Calculated properties

With r2SCAN, we obtain for HfSiO4 in #11 a mean distance from the Si site to its 7 nearest neighbours of 2.032 Å.